Simulation summary

| Formula | Symmetry | Theory | Remark | Mass per unit volume [g cm⁻³] | Mean NN distance [Å] | Length of lattice vector a [Å] | Average distance from the Mg site to its 8 nearest neighbors [Å] |
|---|---|---|---|---|---|---|---|
| VMnFeMg | No. 216 | DFT (PBEsol) | doubtful | 6.191 | 2.531 | 5.844 | 2.531 |